Crystal, Symmetry, Case, Method, Remark, Result
"Ge_2O≡Ge• dangling bond with added SH, near the HfO2/Ge(001) interface", -, "in the germanium layer, 0.3 Å away from interface 2 with HfO2, bottom (001) face", HSE06, one site in one model; shallow levels aren't counted; a lower structure may be missing; the passivant also bonds to other atoms; a nearby site is lower; a lower state of another sort isn't counted, charge state of lowest formation energy with EF at the germanium valence band edge 2 e; stable charge state at the Ge CBM 0.00 e
"Si- and Ti-codoped o-ZrO2 (Pca2₁), Si at 3.12% and Ti at 3.12% of the cation sublattice", -, "mechanically free, single Zr30SiTiO64 SQS, monodomain, long axis as 1, polarization as 3, sign of P taken from the fluorite reference", LDA, not checked against measurements; the polar phase is strongly distorted, e31 piezoelectric coefficient -0.11 C/m2; e32 piezoelectric coefficient -3.60 C/m2; e15 piezoelectric coefficient -0.04 C/m2; e24 piezoelectric coefficient 1.27 C/m2
α-aluminum oxide, "R-3c, rhombohedral", "Pt_i defect, net magnetization 0 μB (q = +2), 1 μB (q = +1)", DD-r2SCAN, such values missed their lab check, "Franck–Condon shift dFC in charge state +2, from the geometry of charge state +1 2.03 eV; Huang–Rhys factor in charge state +2, starting from the geometry of charge state +1 87; ħω_eff, charge state q = +2, along the +2/+1 configuration coordinate 20 meV; Franck–Condon shift dFC in charge state +1, from the geometry of charge state +2 2.10 eV; Huang–Rhys factor in charge state +1, starting from the geometry of charge state +2 81; ħω_eff, charge state q = +1, along the +2/+1 configuration coordinate 22 meV"
MgO, Fm-3m, "B on Mg's site next to B on Mg's site, charge +1, spin 1/2, about C2 symmetry, nucleus: O with 1 B at 1.49 Å and 5 Mg at 2.10 to 2.41 Å, 1.49 Å from the atom with the most spin, mean of 2 alike", r2SCAN on HSE06 geometries, this charge is never the stable one, ¹⁷O nuclear quadrupole coupling e²Qq/h -4.47 MHz; atomic spin population (Voronoi partitioning) 0.059 electrons
zircon-type hafnium silicate, -, "F_O-Ti_Hf pair, charge -1, spin 1, about Cs symmetry, nucleus: F with 1 Si at 1.65 Å and 1 Hf at 2.24 Å, part of the defect, 2.75 Å from the atom with the most spin", HSE06, in a test radical the isotropic part was over 25% off the all-electron value, ¹⁹F principal hyperfine coupling constant (smallest in magnitude) 129 MHz; ¹⁹F hyperfine A-tensor eigenvalue with the second-largest absolute value 130 MHz; principal value of A(¹⁹F) with the largest magnitude 162 MHz; AFC^core(¹⁹F) -2.89 MHz
N substituting for O near the a-HfO2/a-InGa3Zn2O8 interface, -, "site in the amorphous InGa3Zn2O8 film, 1.5 Å off interface 1, bonds to 2 gallium and 1 hafnium", r2SCAN, one site in one model; a metastable level in HSE06; the glass itself may hold the carrier; the same calculation in HSE06 missed its lab check, thermodynamic charge-state transition energy (0/-1) measured from the valence band top of amorphous InGa3Zn2O8 1.18 eV
Ge4SeS3, "P-1, triclinic", "Ta_Ge defect, atomically ordered alloy, substitution at the 2i Wyckoff site, 3 neighbouring S atoms, average site–S distance 2.44 Å", HSE06, -, "nearest-neighbour Ta–S distance, charge state +3 2.26 Å; Δr(Ta) from the lattice site, q = +3 0.79 Å; nearest-neighbour Ta–S distance, charge state +2 2.34 Å; Δr(Ta) from the lattice site, q = +2 0.62 Å; nearest-neighbour Ta–S distance, charge state +1 2.39 Å; Δr(Ta) from the lattice site, q = +1 0.76 Å"
the reaction NH3* + O* → NH2* + OH* on Al/Cu-terminated η2-CuAl(001) (axes b < c < a), -, -, rev-vdW-DF2, not checked against measurements, "surface reaction energy ΔE, each adsorbate in its own cell -0.30 eV"
adsorbate-free GaN(10-10), -, "band of the symmetric N-C stretch of CH3 bonded to N (4 modes per cell) at the reacting site after the step Hf(NMe2)4 → Hf(NMe2)3* + NMe2*, cell covering 1.0 square nanometres", PBEsol, the product may have lower forms, average length of the stretching bonds 1.461 Å
gaseous RuCp(CO), -, name: carbonyl(cyclopentadienyl)ruthenium, binary-encounter-Bethe (BEB) theory on G0W0 levels//ωB97X-D3(BJ), not checked against measurements, total electron impact ionisation cross-section at 8 eV 0.306 Å²; total electron impact ionisation cross-section at 10 eV 1.43 Å²; total electron impact ionisation cross-section at 12 eV 2.96 Å²; total electron impact ionisation cross-section at 15 eV 5.39 Å²; total electron impact ionisation cross-section at 20 eV 9.97 Å²; total electron impact ionisation cross-section at 30 eV 16.4 Å²
wurtzite aluminum nitride, -, "Ag_Al defect, charge 0, spin 1, about C1 symmetry, nucleus: N with 3 Al at 1.88 Å and 1 Ag at 2.17 Å, 3.42 Å from the atom with the most spin", HSE06, -, isotropic ¹⁴N hfcc 10.8 MHz; dipolar hyperfine coupling T of ¹⁴N (A∥ = A_iso + 2T) 10.3 MHz; ¹⁴N NQCC 3.79 MHz; quadrupolar asymmetry parameter ηQ 0.04; atomic spin population (Voronoi partitioning) 0.428 electrons; atomic s spin population ρs (PAW sphere) 0.013 electrons
rearranged OH-terminated amorphous SiO2 after adsorption of 2.8 HF/nm², -, "removal of one surface atom as H2O(g), simulation cell with a 1.45 nm² cross-section parallel to the surface", r2SCAN+rVV10, "not checked against measurements; a rebuilt layer, which a real surface needn't reach; an upper bound; one patch of a glass that a learned potential made", "energy required for removal at the least strongly held site found, any ligands being taken from the surface 0.72 eV"
reaction Al(CH3CH(CH2)CH3)2F* → Al(CH3CH(CH2)CH3)F* + CH3CH(CH2)CH3* on Al-terminated D023-ZrAl3(110), -, -, r2SCAN+rVV10//rev-vdW-DF2, this method puts whole depositions too far uphill, "surface reaction energy ΔE, each adsorbate in its own cell -0.05 eV"
"Mo(Rh) Σ3 (111)/[1-10] symmetric tilt grain boundary, bcc Mo host with Rh at the boundary", -, solute coverage of one atom per 0.69 nm², r2SCAN, only its sign was checked against measurements, "Rice-Wang change in cleavage work per impurity atom (negative when embrittling), impurity at its minimum-energy site on either cleaved surface 0.14 eV; solute-induced change in work of separation, with the solute at its most stable site on either fracture surface 0.03 J/m^2"
the aqueous cleavage of the Si-H bond of SiH2(OH)-H by OH⁻, -, "3 further explicit waters, etchant at 1 mol/L, associative path", ωB97M-V/SMD//B3LYP-D4, this method missed its lab check, electronic energy of the post-reaction complex with respect to the separated reactants -129.0 kJ/mol
HZO, "Pc, monoclinic", "Mg_Hf-Y_Hf pair, ordered phase of the alloy, minimum-energy defect configuration at each q", DD-r2SCAN, not checked against measurements, "charge-state -1 relaxation volume, Fermi level pinned to the valence band edge 7.3 Å^3; relaxation volume of the defect with charge -1, electron chemical potential at the CBM 5.2 Å^3; ∂E^f/∂ε_biax, (001) plane, tensile ε > 0, q = -1, EF = VBM -49 meV/%; strain coefficient of the formation energy for uniaxial stress along [100], tension positive, charge state q = -1, EF = VBM 74 meV/%"
Mn occupying Ni sites at the coincidence-lattice interface of NiAl(110) against Ta-terminated TaN(0001) (WC structure), -, "1.51 nm² of interface per solute atom, surface cell ratio 13:20, relative rotation 16.1°, residual TaN strain 1.5% / -0.6%", r2SCAN, "this method missed its lab check; an idealized interface, with no sites tried inside the TaN; the host has moments that may be an artifact; the conductor would break within itself first", "solute-induced change in the work of separation per solute atom in the Rice-Wang model, solute on the TaN side after fracture (negative = embrittling) 0.23 eV; change in work of separation per unit area, solute on the TaN fracture surface 0.02 J/m^2"
"SiH2I2(ads) → SiH2I(ads) + I(ads) on Si-terminated NbSi2(10-12), N(CH3)2-precovered at 3.9 nm⁻²", -, 1.53 nm² of surface per periodic cell, r2SCAN+rVV10//rev-vdW-DF2, "the same calculation in rev-vdW-DF2 missed its lab check on clean surfaces' barriers; the layer rearranges into a higher form than its reference, and a lower one may exist; any barrier to entering the layer is left out; only an estimate, as no saddle converged", TS energy vs. gas-phase reactant 0.31 eV
4H-silicon carbide, -, "Ir_Si defect, 4H polytype, charge -2, spin 3/2, on the hexagonal site of Si, about C3v symmetry, nucleus: C with 4 Si at 1.86 to 1.91 Å, 4.77 Å from the atom with the most spin, mean of 6 alike", r2SCAN on HSE06 geometries, in a test radical the isotropic part was over 25% off the all-electron value, ¹³C Fermi contact term a 9.03 MHz; axial component b of the carbon-13 hyperfine tensor (A∥ = a + 2b) 0.87 MHz
"(001) facet of monoclinic-phase HfO2, fluorinated to 7.6 bridging F per nm²", -, "F atom (bonded to 3 Hf of the surface) of reacted F2 (split into 2 × F (on Hf)), coverage 0.95 × 10¹⁴ cm⁻²", HSE06 ΔSCF on r2SCAN+rVV10 geometries, "not checked against measurements; one of several forms of this termination; the surface is metastable, as it has a lower form; other products may be lower", ΔBE(F 1s) vs. F bonded to F in F2(g) -5.25 eV
reaction RhF6* → RhF5* + F* on Si-terminated MnP-type RhSi(011) (axes b < a < c) precovered with 10.1 F per nm², -, 1.58 nm² of surface per periodic cell, r2SCAN+rVV10//rev-vdW-DF2, "the same calculation in rev-vdW-DF2 missed its lab check on clean surfaces' barriers; the surface itself rearranges; it may split as it lands; the layer has a lower arrangement that the search missed; the saddle has no imaginary mode on a rigid slab; a structure isn't fully relaxed; the layer rearranges into a higher form than its reference, and a lower one may exist; may include a further rebuilding of the surface", "forward barrier Ea,fwd, referenced to the adsorbed reactant 0.07 eV"
"Sn(OH)3-OSn(OH)3 + NH2OH(aq) (Sn–O cleavage, attack via the etchant's O, SnO2 cluster model)", -, "3 additional explicit waters, etchant concentration 1 mol/L, via initial coordination of the entering group to the metal", PBE0-D3(BJ)/SMD//B3LYP-D4, "this method missed its lab check; the metal has fewer neighbors than in many solids, so may react far more easily than its film; the metal may hold too few waters; ωB97M-V's barriers on metals are below measured ones; forms with a further bridge, which can be much lower, were left out", "overall free-energy barrier ΔG‡ (25 °C, largest climb from the reactants or any earlier minimum) 35.0 kJ/mol; per-bond log10 TST rate (rate in s⁻¹) for 1 M etchant at T = 25 °C 6.7"
ZrO2, P42/nmc, Zn on Zr's site, r2SCAN, -, "Δr(Zn) from the lattice site, q = 0 0.17 Å"
aqueous half-reaction [VOF3(OH)(H2O)]⁻ + e⁻ ⇌ [VOF3(OH)]²⁻ + H2O, -, -, LC-ωPBE-D3(BJ)/SMD//B3LYP-D4 with no outer waters and a literature proton hydration energy, the same calculation in ωB97M-V/SMD missed its lab check; the method's mean absolute error on like measurements is 0.44 V, standard reduction potential E° versus the standard hydrogen electrode 0.57 V